alpha-cristobalite SiO2 (101) surface carrying 4.9 × 10¹⁴ single silanols/cm², loss peak (mostly the O-H stretch of weakly hydrogen-bonded OH bonded to Si; the higher in wavenumber of 2 such) in the infrared difference spectrum (after less before, reacting groups only, field normal to the surface, 20 cm-1 line width) of the step O-H* + Hf(OMe)4 → O-Hf(OMe)3* + MeOH, 1.6 nm² cell; r²SCAN+rVV10 (remark: not checked against measurements; the product may have lower forms); infrared intensity lost (per cell, as that of one line of the same height) 12 km/mol